MnFeNi (P3m1) by DFT-PBEsol → Debye temperature derived from elastic moduli 609.9 K
Cd8SSe4Te3 (R3m) by PET-OMat-S (machine-learned potential) → Debye temperature derived from elastic moduli 169.2 K
Ba2NbO6Ti (Fm-3m) by MACE-MPA-0 (machine-learned potential) → Debye temperature derived from elastic moduli 520.0 K
InGa3SbAs3 (Amm2) by DFT-PBE (remark: doubtful) → Debye temperature derived from elastic moduli 267.1 K